Calculated properties

With r2SCAN+rVV10, we obtain for KNO$_{3}$ (11$\bar{2}$0) (R3m) covered by MoP (10$\bar{1}$1) (P$\bar{6}$m2) (remark: this method failed a lab check: work of separation) a work of separation of 0.70 J/m².

With r2SCAN+rVV10, we obtain for Te$_{2}$O$_{5}$ (100) (P2$_{1}$) covered by ZrRu (111) (Pm$\bar{3}$m) (remark: this method failed a lab check: work of separation) a work of separation of 6.48 J/m².

Calculations on I4/mmm VNi3(001) on Pbca HfO2(001) with r2SCAN+rVV10 (remark: this method failed a lab check: work of separation) yield a work of separation of 3.07 J/m².

Calculations on CaSb$_{2}$O$_{6}$ (10$\bar{1}$2) (P$\bar{3}$1m) covered by ZrW$_{2}$ (100) (Fd$\bar{3}$m) with r2SCAN+rVV10 (remark: this method failed a lab check: work of separation) yield a work of separation of 3.91 J/m².